Calculated properties

| compound | symmetry | method | result |
|---|---|---|---|
| WPdPt$_4$ | Pmmm | r²SCAN | absorptive part of the interband relative permittivity at 3 eV 20; absorptive part of the interband relative permittivity at 5 eV 6.5 |
| La$_3$Pt$_4$Ga$_4$ | Immm | r²SCAN | absorptive part of the interband relative permittivity at 0.5 eV 67; absorptive part of the interband relative permittivity at 0.75 eV 42; absorptive part of the interband relative permittivity at 1 eV 31; absorptive part of the interband relative permittivity at 1.25 eV 25; absorptive part of the interband relative permittivity at 1.5 eV 27; absorptive part of the interband relative permittivity at 2 eV 15 |